| compound | case | method | remark | result |
|---|---|---|---|---|
| clean (110) surface of tungsten | reaction [C4H9S]* + MoO2(acac)2 → acac* + [C4H9S]MoO2(acac) (MoO2(acac)2 = bis(acetylacetonato)dioxomolybdenum) at a full inhibitor layer of butanethiol (bound by BuSH → C4H9S* + ½ H2; 6.1 per nm²), less one molecule per cell,, simulation cell cross-section 1.48 nm² | r2SCAN+rVV10 | not checked against measurements; from a constrained structure, not a true saddle; its electronic state is in doubt; the reference layer relaxed to a lower form | transition-state level, with the zero of energy at the separated reactants 2.45 eV; activation barrier from the adsorbed state 3.37 eV |
| amorphous HfO2 with 6.7 OH/nm² | reaction O-H* + Hf(NMe2)4 → O-Hf(NMe2)3* + HNMe2 (Hf(NMe2)4 = tetrakis(dimethylamido)hafnium) at a full inhibitor layer of butyl(dimethylamino)dimethylsilane (bound by SiMe2(nBu)(NMe2) + H* → SiC6H15* + C2H7N; 2.5 per nm²), simulation cell cross-section 1.19 nm² | HSE06-D3(BJ)//r2SCAN+rVV10 | not checked against measurements; a surface atom is drawn up, over an unknown barrier; an unconfirmed saddle; one patch of a glass that a learned potential made | transition-state level, with the zero of energy at the separated reactants 2.13 eV; activation barrier from the adsorbed state 2.97 eV; change in transition-state energy due to the inhibitor (inhibited − uninhibited, most favorable site on each) 4.18 eV |